When Li2RaGeSe4 [I-42m] is calculated with hybrid DFT (HSE06), the calculated band gap is 2.4 eV.

We ran DFT-PBEsol on thallium titanium oxide (Tl2Ti2O7) [C2/m] and found that its energy of formation is -2.0 eV/atom.